Computed values

When the reaction [C2H3O2]* + MoO2Cl2 → Cl* + [C2H3O2]MoO2Cl* at a full inhibitor layer of acetic acid (bound by AcOH → C2H3O2* + ½ H2; 7.4 per nm²), less one molecule per cell, on clean tungsten (110) surface (surface cell area 1.48 nm²) is calculated with r2SCAN+rVV10 (remark: not checked against measurements; from a constrained structure, not a true saddle), the transition-state energy (relative to the separated reactants) is -0.12 eV and the activation barrier (from the adsorbed state) is 1.48 eV.

When ruthenium incorporated on the hafnium sublattice (RuHf) in m-HfO2 (spin-polarized, total moment 1 μB at charge state -3 and 0 μB at charge state -4, not the lowest-energy structure but a metastable one at charge state -3) is calculated with DD-r2SCAN (remark: one charge is never the lowest (negative U); a lower electronic state was found; one vibration describes it poorly; such values missed their lab check), the Huang Rhys factor (charge -3, from the geometry of charge -4) is 65, the effective phonon energy (charge -3, along the -3/-4 configuration coordinate) is 25 meV, the Huang Rhys factor (charge -4, from the geometry of charge -3) is 68 and the effective phonon energy (charge -4, along the -3/-4 configuration coordinate) is 25 meV.

We ran BEEF-vdW on rescaled rev-vdW-DF2 geometries on Sb in place of one Si atom 1.9 Å below the Si-terminated NbSi2(10-12) surface (remark: the same calculation in rev-vdW-DF2 missed its lab check on pure metals) and found that its substitution energy (Sb taken from gaseous SbH3 minus 3/2 H2, Si returned to solid Si) is 0.04 eV and its segregation energy (from the like site 4.1 Å deep, negative if this site is favored) is -0.08 eV.

We ran harmonic transition-state theory on optB88-vdW//rev-vdW-DF2 on the surface reaction CH2CHCH2(ads) + O(ads) → CH2CHCH(ads) + OH(ads) on Co(0001) (remark: the same calculation in rev-vdW-DF2 missed its lab check on barriers) and found that its log10 of the forward rate constant in s⁻¹ (200 °C, per site at unit coverages) is 1.5, its log10 of the forward rate constant in s⁻¹ (300 °C, per site at unit coverages) is 3.5, its log10 of the forward rate constant in s⁻¹ (400 °C, per site at unit coverages) is 4.9 and its log10 of the backward rate constant in s⁻¹ (300 °C, per site at unit coverages) is 6.1.

We ran dielectric-dependent range-separated hybrid r2SCAN on Mn_Mo+V_Te defect complex in free-standing 2H-MoTe2 single layer (remark: such values missed their lab check) and found that its transition level above valence band (+1/0) is 0.44 eV, its transition level below conduction band (+1/0) is 1.46 eV, its transition level relative to the vacuum level (+1/0) is -4.96 eV, its transition level above valence band (0/-1) is 0.98 eV, its transition level below conduction band (0/-1) is 0.93 eV and its transition level relative to the vacuum level (0/-1) is -4.42 eV.

We ran DLPNO-CCSD(T)/CBS//B3LYP-D4 plus ωB97M-V/SMD solvation on the aqueous cleavage of the Si-B bond of Si(OH)3-BH3⁻ (a cluster model of boron-doped silicon) by OH⁻ (3 additional explicit water molecules, 1 M etchant, dissociative pathway) (remark: this method missed its lab check; continuum solvation is poor at so high a charge) and found that its Gibbs energy of the reactant complex relative to the separated reactants (25 °C) is 13.4 kJ/mol, its Gibbs energy of the first transition state relative to the separated reactants (Si-B breaks and 2 H transfers, 25 °C) is 140.3 kJ/mol, its Gibbs energy of the intermediate relative to the separated reactants (with the bond broken and nothing in its place, 25 °C) is 27.7 kJ/mol, its Gibbs energy of the second transition state relative to the separated reactants (Si-O forms, 25 °C) is 61.4 kJ/mol and its Gibbs energy of the product complex relative to the separated reactants (25 °C) is -104.8 kJ/mol.

When the reaction SiMe2(nOct)(NMe2) → SiMe2(nOct)* + NMe2* (SiMe2(nOct)(NMe2) = (dimethylamino)dimethyl(octyl)silane) on amorphous Al2O3 with 7.2 OH/nm² (surface cell area 2.22 nm²) is calculated with r2SCAN+rVV10 (remark: one patch of a glass that a learned potential made; other bonds change too; the slab has a lower form), the length of the new Si-O bond in the product is 1.67 Å and the length of the new N-Al bond in the product is 1.85 Å.

We ran rev-vdW-DF2//r2SCAN+rVV10 on H2 adsorbed on a full inhibitor layer of bis(dimethylamino)dimethylsilane (bound by SiMe2(NMe2)2 + H* → SiC4H12N* + C2H7N; 1.4 per nm²) on Cu2O(100) with 5.6 bridging OH per 100 Å² (model for the native oxide on copper) (surface cell area 1.43 nm²) (remark: r2SCAN+rVV10 missed its lab check on layers' densities and losses) and found that its molecular adsorption energy (negative if bound) is -0.03 eV.

We ran detailed balance with unit sticking on rev-vdW-DF2 on CH3NNH on the (111) surface of platinum (remark: this method missed its lab check on binding energies) and found that its log10 of the desorption rate constant in s⁻¹ (200 °C) is 0.3, its log10 of the desorption rate constant in s⁻¹ (300 °C) is 3.2 and its log10 of the desorption rate constant in s⁻¹ (400 °C) is 5.2.

When the reaction Rh(MeCp)(chd)* + O* → Rh(cyclo[C(CH2)CHCHCHCH])(chd)* + OH* on Rh(111) (chd: 1,3-cyclohexadiene) is calculated with r2SCAN+rVV10//rev-vdW-DF2 (remark: the same calculation in rev-vdW-DF2 missed its lab check; the slab's lower magnetic state isn't used), the activation barrier from the separately adsorbed reactants is 1.11 eV.

We ran DD-RSH-CAM on chromium incorporated on the scandium sublattice (CrSc) in monoclinic scandium aluminum nitride (ScAl7N8) (Cm, #8) (ordered phase of the alloy) (remark: less sure for a partly filled d or f shell; this method missed its lab check) and found that its transition level above valence band (+1/0) is 2.77 eV, its transition level below conduction band (+1/0) is 3.24 eV, its transition level above valence band (0/-1) is 4.21 eV and its transition level below conduction band (0/-1) is 1.81 eV.

When a Si dangling bond (backed by two Si and one O) with B in place of the Si near the interface of HfO2/SiO2 on Si(001) (depth 0.6 Å in the Si, upper (001) face against SiO2, interface 1) is calculated with hybrid DFT (HSE06) (remark: one site in one model; one charge is only metastable; its depth differs with its charge; this method missed its lab check), the transition level above valence band of Si (+2/0) is -0.83 eV and the transition level above valence band of Si (+1/0) is -1.72 eV.

We ran HISS on osmium incorporated on the silicon sublattice (OsSi) in beta-Si3N4 (total spin moment of 1 μB in the +1 charge state and 0 μB in the 0 charge state) (remark: from an extrapolated curve; such barriers missed their lab check, and real ones can be far lower) and found that its classical capture barrier from the configuration-coordinate curves (hole capture at charge 0) is 0.49 eV.

When Ru on Ir's site at the antiphase boundary on (110) in IrAl (Pm-3m) (with a shift of 1/2[1-11], after sliding sideways from the ideal structure) is calculated with DFT (r2SCAN) (remark: not checked against measurements), the segregation energy (on the site nearest the fault plane, negative if bound) is 0.830 eV and the segregation energy (on the lowest site near the fault, negative if bound) is 0.248 eV.

We ran optB88-vdW//rev-vdW-DF2 on MoO2(HCl)(NH2)* → MoO2(NH2)* + HCl* on the Mo/N-terminated β-Mo2N(001) surface (remark: this method puts whole depositions too far uphill; a bond is so stretched that an adsorbate may be little more than its pieces) and found that its reaction energy (each species adsorbed separately) is -0.14 eV.

We ran HSE06 (relaxed in HSE06) on an O vacancy holding two H in amorphous InGaZnO4 of low density (4.75 g/cm³) (remark: a learned potential made the glass; not checked against measurements) and found that its standard deviation over sites of the reaction energy per H of filling the vacancy from H2 gas (charge 0 when empty and 0 when filled, Fermi level at the conduction band minimum) is 0.22 eV and its standard deviation over sites of the reaction energy per H of filling the vacancy from H2 gas (charge +2 when empty and 0 when filled, Fermi level at the conduction band minimum) is 0.36 eV.

We ran LAK on r2SCAN geometries on an O atom (bonded to 1 In and 3 Zn; 2.71 Å from the defect) at an O vacancy holding one H (charge -1; as H on metal; the missing O was bonded to 1 In and 3 Zn; nearest metals Zn at 1.5 Å, Zn at 1.8 Å, In at 2.0 Å, Zn at 2.5 Å and Zn at 3.1 Å) in a-InZnO (In:Zn = 1:3) (remark: such values missed their lab check; a learned potential made the glass; it may ionize in a larger cell; metals trap two of the electrons, and in HSE06 such forms are almost never as stable as charge +1) and found that its quadrupole coupling C_Q of ¹⁷O is 1.39 MHz.

When the mean line of the regular O atoms inside the amorphous SiO2 in a stack of SiO2 on relaxed Si0.75Ge0.25(001) is calculated with r2SCAN ΔSCF on HSE06 geometries (remark: one small model of the interface; the alloy is an ordered stand-in), the core-level O 1s binding energy (from the valence band maximum of Si0.75Ge0.25, calibrated to one measured line) is 532.96 eV.

We ran ωB97M(2)//PBE0-D3(BJ) on the gas-phase reaction cyclo[CH2CH2CH2CH2CH2CH2CH2CH2] → cyclo[CH2CH2CH2CH2CH2CH2CHCH] + H2 (remark: the same calculation in ωB97M-V missed its lab check on main-group barriers) and found that its activation enthalpy at 298 K (one step) is 486.1 kJ/mol.

We ran rev-vdW-DF2//r2SCAN+rVV10 on the reaction SiH2(g) + Cl* → SiH2Cl* (insertion in a surface bond) at a surface Si atom that is rebonded to a step on Cl-covered Si(001)-2×1 with rebonded SB steps (4.73 nm² supercell) (remark: not checked against measurements; a higher saddle may lie on the way; a structure isn't fully relaxed) and found that its transition-state energy (relative to the separated reactants) is -0.61 eV.

When Gd+Ta co-substituted ZrO2 with the tetragonal P42/nmc structure (cation-site fractions: 3.12% Gd, 3.12% Ta) (fully relaxed, single Zr30GdTaO64 SQS) is calculated with DFT (LDA) (remark: not checked against measurements), the shortest edge of the pseudocubic cell is 5.036 Å, the middle edge of the pseudocubic cell is 5.043 Å and the longest edge of the pseudocubic cell is 5.116 Å.

We ran PBEsol + Landauer transport on substitutional Ag on the Al site at the Σ5(310)[001] symmetric tilt grain boundary of CsCl-type NiAl (1.29 solute atoms/nm²) (remark: the same calculation in r2SCAN missed its lab check on pure metals' clean boundaries; may not be converged) and found that its specific resistance added to the clean boundary's is 0.007 fΩ m², its specific resistance is 0.563 fΩ m², its mean electron reflection probability is 36.2 % and its Landauer conductance per area is 0.6424 ×10¹⁵ S/m².

We ran rev-vdW-DF2//r2SCAN+rVV10 on the reaction 1/2 Br2(g) → Br(surface) on Br-covered Ag(100) at a coverage of 12.0 Br atoms/nm², starting from the clean surface (1.33 nm² supercell) (remark: r2SCAN+rVV10 missed its lab check; a rebuilt layer, which a real surface needn't reach) and found that its mean reaction energy (from zero up to this coverage) is -1.22 eV and its mean reaction energy (from 9.0 per nm² up to this coverage) is -0.93 eV.

When an N atom (bonded to 6 Ti at 2.05 to 2.15 Å; 1.2 Å into the electrode from the electrode's outer plane that the polarization points away from) in a stack of orthorhombic Hf0.5Zr0.5O2 sandwiched between two TiN(111) electrodes is calculated with LAK ΔSCF on r2SCAN geometries (remark: atoms' shifts narrowly missed their lab check; one small model of the interface; the stack's own moments are left out), the core-level N 1s binding energy (from the Fermi level, calibrated to one measured line) is 397.47 eV and the core-level N 1s binding-energy shift (relative to the mean line inside the electrode) is 0.48 eV.

When an O vacancy with added S near the interface of amorphous Al2O3 on amorphous In3GaZn2O8 (0.4 Å into the amorphous Al2O3 from interface 1) is calculated with DFT (r2SCAN) (remark: one site in one model; a lower structure may be missing; the passivant doesn't stay bonded at the defect; its depth differs with its charge; not checked against measurements), the binding energy (positive if bound) relative to a free S atom (Fermi level at the VBM of amorphous In3GaZn2O8) is 2.01 eV.

When an O atom (bonded to 1 Si at 1.60 Å and 1 Zr at 2.06 Å with an angle of 103°; 2.6 Å from the defect's centre; 0.9 Å into the amorphous SiO2 from the interface) at interstitial H (charge -1; 1.1 Å into the orthorhombic Hf0.5Zr0.5O2 from the interface) in a stack of orthorhombic Hf0.5Zr0.5O2(100)/amorphous SiO2 stack is calculated with hybrid DFT (HSE06) (remark: one small model of the interface; the alloy is an ordered stand-in), the intrinsic-atomic-orbital (IAO) charge of O (ground state) is -0.88 e.

When a C atom (in C6H15O3Si; bonded to 2 H, O and C; one of 3 alike) of reacted Si(OEt)4 (split into C6H15O3Si (on Mo and O) and C2H5O (on Mo)) on Mo(110), with half a layer of O in threefold hollows (2×1) (coverage 0.89 per nm²) is calculated with r2SCAN ΔSCF on r2SCAN+rVV10 geometries (remark: its lab check passed, but had no case like this; other products may be lower; the hole is probably overscreened in this small cell), the core-level C 1s binding energy (from the Fermi level, calibrated to one measured line) is 286.73 eV.

When an In atom (bonded to 5 O and 1 H; to 5 O without the defect; 2.14 Å from the defect) at interstitial H (charge -1; as H on metal; nearest metals Zn at 1.6 Å, In at 2.1 Å, In at 2.9 Å, In at 3.0 Å and In at 3.1 Å) in amorphous In-Ga-Zn oxide (In:Ga:Zn = 4:2:3) is calculated with LAK on r2SCAN geometries (remark: such values missed their lab check, which had only other elements; a learned potential made the glass; usually not the lowest form at this charge), the quadrupole coupling C_Q of ¹¹⁵In is -153 MHz.

We ran HSE06 on r2SCAN geometries on a Ga atom (neighbours O at 1.85, 1.86, 1.88 and 1.89 Å; nearest metal Ga at 2.95 Å; 5.09 Å from the defect) at an O vacancy holding one H (charge 0; as H on metal; the missing O was bonded to 1 Ga and 3 Zn; nearest metals Zn at 1.5 Å, Ga at 2.1 Å, Zn at 2.6 Å, Zn at 3.1 Å and Ga at 3.2 Å) in amorphous In-Ga-Zn-O (In:Ga:Zn = 1:3:6) (remark: not checked against measurements; a learned potential made the glass; this method's Ga and In couplings were 30 to 70% too small in two measured radicals; the isotropic part lacks core polarization; this form is never the stable one in HSE06) and found that its isotropic ⁶⁹Ga hyperfine coupling is 19.8 MHz, its principal ⁶⁹Ga hyperfine value (smallest in size) is 18.8 MHz, its principal ⁶⁹Ga hyperfine value (middle in size) is 19.3 MHz and its principal ⁶⁹Ga hyperfine value (largest in size) is 21.3 MHz.

We ran harmonic transition-state theory on r2SCAN+rVV10//rev-vdW-DF2 on the reaction Ru(PF3)* → Ru* + PF3* on Ru(0001) (remark: the same calculation in rev-vdW-DF2 missed its lab check on barriers; a bond is so stretched that an adsorbate may be little more than its pieces; a ligand is bound by another atom than usual) and found that its log10 of the forward rate constant in s⁻¹ (200 °C) is 7.3, its log10 of the forward rate constant in s⁻¹ (300 °C) is 8.3 and its log10 of the forward rate constant in s⁻¹ (400 °C) is 8.9.

When the capture of a free electron by vapor-phase NbCl4(NCO) with dissociation to NbCl4⁻ + NCO is calculated with r2SCAN-D4//ωB97X-D3(BJ) (remark: not checked against measurements), the thermochemical threshold energy at 0 K is 0.89 eV.

We ran r2SCAN+rVV10 on a free-standing (-101) slab of monoclinic (P21/c) ZrO2 with 8 cation layers (pristine surfaces, ε_biaxial = +1.5%) (remark: not checked against measurements) and found that its spacing between cation layers 1 and 2 (counted from the surface, mean of both faces) is 1.702 Å, its spacing between cation layers 2 and 3 (counted from the surface, mean of both faces) is 1.832 Å, its spacing between cation layers 3 and 4 (counted from the surface, mean of both faces) is 1.972 Å and its spacing between cation layers 4 and 5 (counted from the surface, mean of both faces) is 1.862 Å.